1. Hf3Ta4NbC8 (space group Cm), P substituting for C (site 2 of 8), 1 in 24: r2SCAN+D3(BJ)-ATM near-Fermi-level density of states (DOS, window half-width ≈ 0.4 eV) 0.272 states/eV per atom
2. Cd2HgS2Te (space group I-4m2), (100) surface, 6.5 Å film: vdW-DF3-opt1 CBM depth below vacuum 4.61 eV
3. monoclinic SrTcO3 (110) (space group C2/m), 10.4 Å film: r²SCAN average nearest-neighbor distance 1.976 angstrom, height difference between the highest and lowest nuclei in the film 9.193 angstrom, minimum nearest-neighbour distance 1.776 angstrom
4. Sr4PdAu7Sn2Ge6 (space group I-42m): HSE06 (remark: doubtful: it includes the strain energy of another functional's geometry) ΔH_f -0.52 eV per atom
5. tetragonal RhPd6Ni (space group P4/mmm), rhodium-site cobalt (CoRh), 1 in 4: optPBE-vdW (remark: doubtful: it includes the strain energy of another functional's geometry) substitutional energy -0.19 eV
6. SrPt2CuSi2, (10-10) slab, about 11 Å thick (on the ordered crystal's own axes), with Ni for the outermost Pt: PBEsol (remark: doubtful) near-Fermi-level density of states (DOS, window half-width ≈ 0.2 eV) 0.393 states/eV per atom
7. orthorhombic In9GaSn2 (space group Pmmm): LDA (remark: doubtful: the k-mesh, or the interpolation on it, may be too coarse) near-Fermi-level density of states (DOS, window half-width ≈ 0.4 eV) 0.389 states/eV per atom
8. Ba2SrGe6 (space group Immm), (100) surface, 9.3 Å film: PBEsol specific surface energy 0.68 J/m^2
9. trigonal TiCo2NiSi5 (space group P3m1), neutral vacant silicon site (VSi) (site 5 of 5), 36-atom cell: r2SCAN-L near-Fermi-level density of states (DOS, window half-width ≈ 0.4 eV) 0.376 states/eV per atom
10. orthorhombic Sn2CdTe3 (space group Fmmm): r²SCAN mass density 6.566 g/cm3, average nearest-neighbor distance 3.062 angstrom, mean Te–neighbor distance (6 nearest neighbors) 3.138 angstrom
11. rhombohedral Sc2SbS (10-10) (space group R-3m), 9.9 Å film: PBEsol near-Fermi-level density of states (DOS, window half-width ≈ 0.2 eV) 0.569 states/eV per atom
12. orthorhombic Sr2SnO4 (space group Cmce), strontium-site hafnium (HfSr), 1 in 8: HSE06 lattice parameter a 5.880 angstrom, b lattice parameter 12.65 angstrom, unit-cell edge length c 5.751 angstrom, volume change per atom 2.936 %